DFT results

With LDA, we obtain for In3P2As (I-4m2) (-0.8% (100) biaxial strain) (remark: doubtful: the gap is so narrow that the bands may be crossed or inverted) a calculated energy band gap of 0.07 eV.
Calculations on Cu3V2Sb4 (P63/mmc) with PBE yield an enthalpy of formation of -0.07 eV per atom.
Calculations on CdMnHf2O6 (Pmc21) with r2SCAN yield a calculated E_CBM − E_VBM over the mesh k-points only (may exceed the true Eg, taken as 0 if below 0.1 eV) of 2.56 eV.
Calculations on ordered Ge0.5625Si0.4375 (Pm) (+2.4% biaxial strain parallel to (100), zero out-of-plane strain) with GFN1-xTB (tight binding) yield an E(ε) − E(0) of 13.90 meV/atom and an average in-plane stress (tensile positive) of 3.722 GPa.
With vdW-DF-cx, we obtain for ZrSnS3Se (P3m1) a calculated energy band gap of 0.51 eV.
With PBEsol, we obtain for Th2Cu (I4/mcm) a bulk modulus K of 82 GPa.
Calculations on ordered InAs0.75Sb0.25 (Cm) (+2% biaxial strain parallel to (001), zero out-of-plane strain) with PET-OMat-S (machine-learned potential) yield an E(ε) − E(0) of 7.552 meV/atom and an average in-plane stress (tensile positive) of 1.844 GPa.
With LDA, we obtain for a free-standing 2D crystal of Nb2CS2 (uniaxial Δa/a0 = +3%, with a the shortest lattice vector) a density of states within about 0.2 eV of the Fermi energy of 0.290 states/eV per atom, an E(ε) − E(0) of 9.928 meV/atom and a uniaxial membrane stress (negative in compression) of 6.151 N/m.